Computed values

## Ge11Si5 [Cm], neutral Ge vacancy (site 8 of 11), 48-atom cell
hybrid DFT (HSE06) results
remark: doubtful: the moment doesn't fit the electron count, so bands are partly filled on this k-mesh
calculated highest occupied to lowest unoccupied eigenvalue gap: 0.000 eV
total magnetization of the cell: 1 μ_B
highest spin moment of any atom: 0.158 μ_B

## rhombohedral Sc$_5$C [R$\bar{3}$m], (11$\bar{2}$0) slab, 9.8 Å thick film
MACE-MPA-0 (machine-learned potential) results
γ$_{surf}$: 1.40 J m-2

## MgSc5Zn4 [P4/mmm], (101) surface, 9.7 Å film
hybrid DFT (HSE06) results
calculated energy gap: 0.00 eV

## MgZn2-type Cd$_2$Yb, (10$\bar{1}$0) slab, 15.4 Å thick film
optPBE-vdW results
DOS within ~0.2 eV of E$_F$: 0.576 states/eV per atom

## monoclinic Ni$_8$Co$_4$Fe [C2/m], (001) slab, 10.1 Å thick film
hybrid DFT (HSE06) results
E$_{vac}$ − E$_F$: 4.02 eV

## monoclinic V$_2$Co$_2$O$_7$ [C2/m], (110) slab, 9.8 Å thick film
DFT (r2SCAN) results
VBM depth below vacuum: 6.30 eV

## tetragonal Hf$_3$Se$_2$ [I4/mmm], freestanding sheet, 3-layer stack
rVV10 results
DOS within ~0.2 eV of E$_F$: 0.324 states/eV per atom

## trigonal ScK$_2$CsP$_2$O$_8$ [P$\bar{3}$m1], neutral native P interstitial, calculated in a cell of 28 atoms
MS0 results
total magnetization of the cell: 1 μ_B
highest spin moment of any atom: 0.248 μ_B

## rhombohedral Al$_3$Pt$_4$Sc [R$\bar{3}$m], (11$\bar{2}$0) slab, 6.4 Å thick film
DFT (r2SCAN) results
E$_{vac}$ − E$_F$: 4.51 eV

## Hf3TiN [Amm2]
r2SCAN+rVV10+SOC results
volume: 17.4 Å³ per atom

## In2TeS [Pmn21], (110) surface, 12.5 Å film
PET-MAD-S 1.6 (machine-learned potential) results
γ$_{surf}$: 0.25 J m-2

## tetragonal Pt$_2$TiMgSr [I$\bar{4}$m2], (100) slab, 4.3 Å thick film
hybrid DFT (HSE06) results
DOS within ~0.2 eV of E$_F$: 0.587 states/eV per atom

## Fe5CoPt4 [Pmmm], (110) surface, 4.3 Å film
PBEsol+SOC results
E$_{vac}$ − E$_F$: 4.91 eV

## orthorhombic Zn$_6$Cu$_5$Pt [Immm], (001) slab, 11.5 Å thick film
MACE-MPA-0 (machine-learned potential) results
γ$_{surf}$: 1.20 J m-2

## trigonal Co$_2$Cu$_2$In$_3$Sb$_3$ [P3m1], substitutional Ga impurity at the Co site (next to 1 Cu, 1 In and 6 Sb), site fraction 1/6
hybrid DFT (HSE06) results
DOS within ~0.4 eV of E$_F$: 0.338 states/eV per atom

## cubic In$_2$Ni$_6$N [Fm$\bar{3}$m], (111) slab, 13.0 Å thick film
DFT (r2SCAN) results
E$_{vac}$ − E$_F$: 4.84 eV

## Ra2ZnBi2 [C2/c], neutral Zn interstitial, 30-atom cell
M06-SX results
calculated max. energy gap near E$_F$: 0.230 eV
calculated highest occupied to lowest unoccupied eigenvalue gap: 0.230 eV

## monoclinic OsRuTe$_2$Se$_2$ [C2]
DFT (PBEsol) results
E$_f$: -0.23 eV atom⁻¹

## MnSb2 [Pa-3], (001) surface, 9.7 Å film
DFT (PBEsol) results
E$_{vac}$ − E$_F$: 4.45 eV

## fcc Au
r2SCAN+SOC results
DOS within ~0.4 eV of E$_F$: 0.286 states/eV per atom

## tetragonal AlPd$_2$ScSr [I$\bar{4}$m2], (100) slab, 4.3 Å thick film
DFT (r2SCAN) results
γ$_{surf}$: 1.05 J m-2

## Ag3PS4 [Pmn21], I substituting for S (site 2 of 3), 1 in 16
DFT (r2SCAN) results
substitutional energy: 0.96 eV

## tetragonal GaPtBa [P4/nmm], (100) slab, 4.6 Å thick film
hybrid DFT (HSE06) results
remark: doubtful: it includes the strain energy of another functional's geometry
γ$_{surf}$: 0.50 J m-2

## hexagonal Mo$_2$HfN$_3$ [P6$_3$22]
rMS-RPBEl results
remark: doubtful: it includes the strain energy of another functional's geometry
E$_f$: -0.61 eV atom⁻¹